Computed values

orthorhombic TiIr2 [Cmmm, no. 65], (0 1 0) slab, film thickness 11.8 Å by SCAN+rVV10 => mean density of states in a window of roughly ±0.2 eV centred on EF 0.732 states/eV per atom
orthorhombic ordered Si0.5Ge0.125Sn0.375 [Pmm2, no. 25], cobalt incorporated on the silicon sublattice (site 3 of 3), 1 out of 16 by optPBE-vdW => mean density of states in a window of roughly ±0.4 eV centred on EF 0.189 states/eV per atom
tetragonal RuSn2 [I4/mcm, no. 140], (1 0 0) slab, film thickness 15.9 Å by r2SCAN => average nearest-neighbor distance 2.712 Å, z_max − z_min of the slab's atomic positions 14.95 Å, minimum nearest-neighbour distance 2.620 Å
PdNiGe [P4/nmm], In substituting for Ni, 1 in 8 by HSE06 => mean density of states in a window of roughly ±0.4 eV centred on EF 0.317 states/eV per atom
A15 Nb3Ir, sodium incorporated on the niobium sublattice, 1 out of 24 by r2SCAN+SOC => mean density of states in a window of roughly ±0.4 eV centred on EF 0.639 states/eV per atom
orthorhombic-I HfO2, (0 1 0) slab, film thickness 10.0 Å by N12 => VBM depth below vacuum 7.03 eV
HfZr2Pd [P4/mmm], neutral Hf interstitial, 32-atom cell, from the pure elements by PET-OMat-S (machine-learned potential) => formation energy E_f 4.07 eV
monoclinic ordered Zr0.5Ti0.5Se2 [P2/m, no. 10], antimony incorporated on the selenium sublattice (next to 2 Ti and 1 Zr), 1 out of 16 by PBEsol+DMFT => largest long-lived d-shell local moment in the paramagnetic state 0.043 μ_B, largest instantaneous d-shell moment m_inst 1.488 μ_B
Sn4PtS10 [C2/m] by LDA (remark: doubtful: it includes the strain energy of another functional's geometry) => E_f -0.58 eV atom⁻¹
Ga3Al2As3Sb2 [Cm], (010) surface, 8.3 Å film by HSE06 => theoretical band gap Eg 1.44 eV
tetragonal LaTa2Fe3 [P4/mmm, no. 123], (1 1 0) slab, film thickness 6.4 Å by r2SCAN (remark: doubtful: the cells may be in different spin or electronic states, so their differences needn't come from the stated change) => average nearest-neighbor distance 2.645 Å, minimum nearest-neighbour distance 2.532 Å
tetragonal Ca8Pt5Au [I-4, no. 82] by r2SCAN => lattice parameter along the a axis 8.781 Å, cell parameter along the c axis 8.760 Å